First-principles data

- CdSiN2 in P-6m2, with the lattice vectors of ZnSiN2: r2SCAN density of states within about 0.2 eV of the Fermi level 0.353 states/eV per atom, mean Fermi velocity 3.908 10⁵ m/s
- Pt2Pd3RuSi3 (platinum palladium ruthenium silicide) in Pm, ε_[100] = -0.75%, uniaxial: PBE density of states within about 0.2 eV of the Fermi level 0.407 states/eV per atom
- ordered HfSSe0.5Te0.5 in P3m1: r2SCAN+rVV10 density of states within about 0.2 eV of the Fermi level 0.289 states/eV per atom
- VZrSe4 (vanadium zirconium selenide), 2D sheet: PBE density of states within about 0.2 eV of the Fermi level 0.502 states/eV per atom, spin polarisation near the Fermi level 82.00 %, largest spin moment on one atom 1.233 μB